According to DFT-PBE, Hg2CdTe3 [C2] ([100] axis strained by +3%, remaining dimensions unchanged) has a nearest-neighbor distance averaged over all atoms of 2.741 Å, a distance from tellurium to the closest atom in its first coordination shell of 2.715 Å and a first-shell Te bond distance (max.) of 2.983 Å.